Computed values

When MoO<sub>3</sub>·2H<sub>2</sub>O (P2<sub>1</sub>, No. 4) is calculated with r2SCAN+rVV10, the mass per unit volume is 3.20 g cm⁻³, the decomposition energy (negative if stable) is 10 meV atom⁻¹ and the E<sub>coh</sub> per atom is 4.43 eV atom⁻¹. As measured, H2MoO4(H2O) (P21/c) has a density of 3.1 g/cm³ (298 K). We ran r2SCAN meta-GGA on Li<sub>2</sub>TlLuO<sub>4</sub> (Pmc2<sub>1</sub>, No. 26) and found that its mass per unit volume is 7.91 g cm⁻³, its decomposition energy (negative if stable) is 9 meV atom⁻¹ and its E<sub>coh</sub> per atom is 4.83 eV atom⁻¹. We ran DFT (PBEsol) on BaCo<sub>2</sub>In<sub>6</sub>Ga<sub>3</sub> (P6/mmm, No. 191) and found that its mass per unit volume is 7.77 g cm⁻³ and its DOS at the Fermi level is 0.19 per eV per atom. When Ba<sub>2</sub>Zr<sub>2</sub>O<sub>5</sub> (P4/mmm, No. 123) is calculated with r2SCAN meta-GGA, the mass per unit volume is 6.02 g cm⁻³, the decomposition energy (negative if stable) is 66 meV atom⁻¹, the E<sub>coh</sub> per atom is 6.56 eV atom⁻¹ and the DOS at the Fermi level is 0.18 per eV per atom. We ran r2SCAN meta-GGA on CaGaAsF (R-3m, No. 166) and found that its mass per unit volume is 4.37 g cm⁻³, its decomposition energy (negative if stable) is 26 meV atom⁻¹ and its E<sub>coh</sub> per atom is 4.22 eV atom⁻¹. When AgBiS<sub>2</sub> (C2/m, No. 12) is calculated with r2SCAN meta-GGA, the mass per unit volume is 6.91 g cm⁻³, the decomposition energy (negative if stable) is 4 meV atom⁻¹ and the E<sub>coh</sub> per atom is 3.08 eV atom⁻¹. In experiments on AgBiS2 (phase not stated), the density is 7.02 g/cm³ (300 K, X-ray density). We ran r2SCAN+rVV10 on Ca<sub>2</sub>NbO<sub>3</sub>N (P2<sub>1</sub>2<sub>1</sub>2<sub>1</sub>, No. 19) and found that its mass per unit volume is 4.15 g cm⁻³, its decomposition energy (negative if stable) is 15 meV atom⁻¹ and its E<sub>coh</sub> per atom is 6.29 eV atom⁻¹. We ran r2SCAN meta-GGA on Pd<sub>2</sub>CuGa (I4/mmm, No. 139) and found that its mass per unit volume is 10.50 g cm⁻³, its E<sub>coh</sub> per atom is 4.23 eV atom⁻¹ and its DOS at the Fermi level is 0.234 per eV per atom. When Li<sub>2</sub>Mg<sub>2</sub>Ga<sub>5</sub>Al (P4/mmm, No. 123) is calculated with DFT (PBEsol), the mass per unit volume is 4.31 g cm⁻³ and the DOS at the Fermi level is 0.32 per eV per atom. We ran r2SCAN meta-GGA on Tl<sub>3</sub>(BH<sub>4</sub>)Br<sub>2</sub> (P3m1, No. 156) and found that its mass per unit volume is 5.76 g cm⁻³, its decomposition energy (negative if stable) is 6 meV atom⁻¹ and its E<sub>coh</sub> per atom is 2.88 eV atom⁻¹. We ran r2SCAN meta-GGA on SrMgZn<sub>4</sub>P<sub>4</sub> (C2/m, No. 12) and found that its mass per unit volume is 4.34 g cm⁻³, its decomposition energy (negative if stable) is 28 meV atom⁻¹ and its E<sub>coh</sub> per atom is 2.93 eV atom⁻¹. When FeOCl-type ZrNI is calculated with r2SCAN+rVV10, the mass per unit volume is 5.28 g cm⁻³, the decomposition energy (negative if stable) is -129 meV atom⁻¹ and the E<sub>coh</sub> per atom is 5.72 eV atom⁻¹. In experiments on ZrNI (Pmmn), the density is 5.31 g/cm³ (FeOCl type, X-ray density, X-ray powder diffraction). When RbC<sub>3</sub> (P-3m1, No. 164) is calculated with r2SCAN meta-GGA, the mass per unit volume is 2.50 g cm⁻³, the decomposition energy (negative if stable) is 24 meV atom⁻¹, the E<sub>coh</sub> per atom is 5.92 eV atom⁻¹ and the DOS at the Fermi level is 0.40 per eV per atom. We ran r2SCAN meta-GGA on Ra<sub>8</sub>TiSn<sub>3</sub>O<sub>16</sub> (Immm, No. 71) (no spin) and found that its mass per unit volume is 8.54 g cm⁻³ and its E<sub>coh</sub> per atom is 5.21 eV atom⁻¹. When BaB<sub>2</sub>C<sub>2</sub> (I4/mcm, No. 140) is calculated with r2SCAN meta-GGA, the mass per unit volume is 4.57 g cm⁻³, the decomposition energy (negative if stable) is 28 meV atom⁻¹ and the E<sub>coh</sub> per atom is 6.23 eV atom⁻¹. When BaPtSn (P213) is calculated with r2SCAN meta-GGA, the mass per unit volume is 8.21 g cm⁻³, the decomposition energy (negative if stable) is -92 meV atom⁻¹, the E<sub>coh</sub> per atom is 4.62 eV atom⁻¹ and the DOS at the Fermi level is 0.20 per eV per atom. We ran r2SCAN+rVV10 on Sb<sub>2</sub>S<sub>3</sub> (Pnma, No. 62) and found that its mass per unit volume is 4.56 g cm⁻³, its decomposition energy (negative if stable) is 9 meV atom⁻¹ and its E<sub>coh</sub> per atom is 3.27 eV atom⁻¹. As measured, Sb2S3 (black, Pnma) has a density of 4.6 g/cm³ (298 K). When Ti<sub>2</sub>Os (P-3m1, No. 164) is calculated with r2SCANh, the mass per unit volume is 10.41 g cm⁻³. We ran r2SCAN meta-GGA on Ir<sub>2</sub>BeB<sub>2</sub> (I4/mmm, No. 139) and found that its mass per unit volume is 12.67 g cm⁻³, its E<sub>coh</sub> per atom is 6.24 eV atom⁻¹ and its DOS at the Fermi level is 0.074 per eV per atom. We ran r2SCAN+rVV10 on CsCd4As2I3 (P42/mmc) and found that its mass per unit volume is 5.20 g cm⁻³, its decomposition energy (negative if stable) is 28 meV atom⁻¹ and its E<sub>coh</sub> per atom is 2.29 eV atom⁻¹. We ran r2SCAN meta-GGA on LiPd<sub>2</sub>Cu (Fm-3m, No. 225) and found that its mass per unit volume is 8.97 g cm⁻³, its decomposition energy (negative if stable) is 20 meV atom⁻¹, its E<sub>coh</sub> per atom is 3.70 eV atom⁻¹ and its DOS at the Fermi level is 0.34 per eV per atom. When Sc<sub>2</sub>ZrS<sub>4</sub> (Cmmm, No. 65) is calculated with r2SCAN meta-GGA, the mass per unit volume is 3.70 g cm⁻³, the decomposition energy (negative if stable) is 26 meV atom⁻¹, the E<sub>coh</sub> per atom is 5.73 eV atom⁻¹ and the DOS at the Fermi level is 0.45 per eV per atom. When AlO(OH) (R3m, No. 160) is calculated with r2SCAN+rVV10, the mass per unit volume is 3.19 g cm⁻³ and the E<sub>coh</sub> per atom is 5.47 eV atom⁻¹. When AlO(OH) (phase not stated) is measured, the density is 3.03 g/cm³. When Pd<sub>5</sub>Tl<sub>3</sub>Se<sub>2</sub> (I4/mmm, No. 139) is calculated with r2SCAN+rVV10, the mass per unit volume is 10.65 g cm⁻³, the decomposition energy (negative if stable) is 13 meV atom⁻¹, the E<sub>coh</sub> per atom is 3.82 eV atom⁻¹ and the DOS at the Fermi level is 0.26 per eV per atom.